Crystal, Symmetry, Case, Functional, Remark, Result
Mg4S2SeTe, I-42m, -, DFT-r2SCAN, -, calculated E_g^dir 2.850 eV
AsBe2Na2P, P-6m2, -, mTASK, -, CBM effective mass 0.63 m₀
FI5P3Rh3, P31m, -, PET-MAD-S 1.6+D3(BJ) (machine-learned potential), without LO-TO splitting, maximum zone-center phonon frequency (no LO-TO splitting) 430 cm⁻¹
Ba2Ga3Si, P6/mmm, -, PET-OMat-S (machine-learned potential), -, Hill shear modulus 30.81 GPa; aggregate Young's modulus Y (VRH) 73.06 GPa; maximum zone-centre phonon frequency ω_max of the modelled cell 287.8 cm⁻¹; alloy formation enthalpy from the P-3m1 parent compounds BaSi2 and BaGa2 -35.05 meV/atom; Poisson's ratio (Voigt–Reuss–Hill average) 0.186; longitudinal acoustic velocity (polycrystalline average) 3.999 km/s
IrLaPdTi2, I4mm, -, MS-B86bl, -, volume 20.3 Å^3/atom
ScTaO4, C2/m, -, DFT-HSE06, -, volume 13.6 Å^3/atom
Cl6KNaSn2, R3, -, AM05, doubtful: it includes the strain energy of another functional's geometry, E_f -1.34 eV per atom
Cu4SnZr, F-43m, -, LDA+SOC, -, density of states within about 0.2 eV of the Fermi energy 0.911 states/eV per atom
rhombohedral F3Ni, R-3c, -, r²SCAN+SOC, -, max. atomic spin moment m_s 0.953 Bohr magnetons; largest magnitude of the atomic orbital moment μ_L 0.030 Bohr magnetons
ZrWNb2N4, P3m1, -, DFT-PBEsol, -, intrinsic resistivity at 300 K 75.3 μΩ·cm
AgLa2Mg, Amm2, on the lattice of Sr2AgMg, DFT-HSE06, -, calculated energy gap 0.00 eV
Mg3Zn2S3Se2, R3m, -, DFT-PBEsol, without LO-TO splitting, maximum zone-center phonon frequency (no LO-TO splitting) 381 cm⁻¹
Al3As5B2, I-4m2, -, DFT-r2SCAN, without LO-TO splitting, maximum zone-center phonon frequency (no LO-TO splitting) 614 cm⁻¹
BiO2Sb3Se4, Cm, -, DFT-PBEsol, doubtful: the cell and its end members may not have kept one structure, alloy formation enthalpy from the Cmc21 parent compounds Bi2OSe2 and Sb2OSe2 7.114 meV/atom
AgCl3Na2, Immm, -1% biaxial strain in the (001) plane, DFT-HSE06, -, longest Cl bond length in the first coordination shell 2.831 Å; strain perpendicular to the (001) plane 0.957 %
PtTi2, I4/mmm, -, EAM (force field), -, Hill shear modulus 29.05 GPa; aggregate Young's modulus Y (VRH) 81.79 GPa; elastic modulus C11 154.7 GPa; elastic modulus C12 139.2 GPa; elastic modulus C13 149.0 GPa; elastic modulus C33 158.1 GPa